Compound & Space group & Theory & Energy relative to the wurtzite structure [meV/atom] \\
\hline
GaN & P6$_3$/mmc & r2SCAN & 613.1 \\
rock-salt MgSe & Fm-3m & RPA@r2SCAN & -3.57 \\
AlN & R3m & N12 & 13.86 \\